Crystal  Symmetry  Case  Method  Result  experiment
Y2PdGe6  C2/m, #12  -  DFT (r2SCAN)  magnetic moment per atom 0.00 Bohr magnetons per atom  -
Sr2Sc2O5  Ima2, #46  -  DFT (r2SCAN)  K0 115 GPa  -
ScTaO4  I-4m2, #119  -  DFT (r2SCAN)  magnetic moment per atom 0.00 Bohr magnetons per atom  -
MgIn14TcO24  P1, #1  -  DFT (r2SCAN)  E_form -1.88 eV atom⁻¹  -
Ti3Te2  I4/mmm, #139  -  r2SCAN+rVV10  maximum local moment m_max 0.94 μ_B; magnetisation μ0M 0.00 T; magnitude of the spin polarization at the Fermi level 0.00 %; energetic preference for ferromagnetism over the lowest-lying alternative ordering -46 meV per magnetic atom  -
Zn7HfTaO4N5  Cc, #9  -  DFT (r2SCAN)  magnetic moment per atom 0.00 Bohr magnetons per atom  -
(311)-oriented YHf2WRe5 surface  Cmcm, #63  -  DFT (r2SCAN)  γ_surf 2.91 J m-2  -
PbSn2WSe5  Pc, #7  -  HSE06+D3  E_form -0.53 eV atom⁻¹  -
Sr3IrO6  P21/c, #14  -  DFT (r2SCAN)  equilibrium crystal shape (ECS) elongation 1.02; fractional area of the dominant set of symmetry-equivalent faces on the Wulff polyhedron 23 %; average surface energy of the equilibrium crystal shape 1.12 J m-2; formation energy ΔEf for a 5 nm crystallite -2.161 eV atom⁻¹; sphericity Ψ of the equilibrium particle shape 0.94  -
TlIn2F7  Cmmm  (110) surface  r2SCAN+rVV10  γ_surf 0.43 J m-2  -
MgTaN2  I41/amd, #141  -  DFT (r2SCAN)  magnetic moment per atom 0.00 Bohr magnetons per atom  -
M'-YTaO4  P2/c, #13  -  DFT (r2SCAN)  ρ 7.53 g/cm^3; formation energy ΔEcp relative to the most competing phases -67 meV/atom; crystal binding energy relative to isolated atoms 7.47 eV atom⁻¹  YTaO4 (M' monoclinic, P2/c): density = 7.55 g/cm³ (lightly doped phosphor)
LaPt3P  P4/nmm  -  DFT (r2SCAN)  E_form -1.15 eV atom⁻¹  -
Ca15HgO16  Im-3m, #229  -  DFT (r2SCAN)  shear elastic modulus 75 GPa; elastic modulus (E) 185 GPa  -
SrFeO3  Pm-3m  -  hybrid DFT (HSE06)  E_form -2.05 eV atom⁻¹  -
PbTi2O6  C2/m  -  r2SCAN+rVV10  magnetic moment per atom 0.00 Bohr magnetons per atom  -
KC3ON4H  P21/c  -  DFT (r2SCAN)  shear elastic modulus 14 GPa; elastic modulus (E) 37 GPa  -
Ni4(Se2O7)(SeO4)3  Amm2, #38  -  r2SCAN+U+rVV10  atomic volume 12.2 Å3/atom  -
MgHfZr4N6  C2/m  -  DFT (r2SCAN)  shear elastic modulus 172 GPa; elastic modulus (E) 419 GPa  -
La2AlGeO6  C2/m, #12  -  DFT (r2SCAN)  shear elastic modulus 67 GPa; elastic modulus (E) 177 GPa  -
Mg2HfTiO6  R3, #146  neutral oxygen monovacancy, in the oxygen-rich limit  r2SCAN+U  formation enthalpy 6.87 eV  -
TiP2O7  R3, #146  -  r2SCAN+U+rVV10  calculated bandgap 3.41 eV  -
BaCeO3  Imma, #74  -  DFT (r2SCAN)  K0 119 GPa  -
NaGdTi16Ge14O48  R3, #146  -  r2SCAN+U+rVV10  shear elastic modulus 29 GPa; elastic modulus (E) 74 GPa  -